Compound	Space group	Case	Method	Calculated widest gap near the Fermi level [eV]	Calculated gap between filled and empty levels [eV]
GeSi<sub>2</sub>N<sub>4</sub>	R3m, rhombohedral	Sb at the Ge position (4-fold site), 1 in 4	LDA	1.985	0.000
Ca2Mg4AsN3	P1	Zn substituting for Ca (5-fold site), 1 in 6	RPBE	0.518	0.518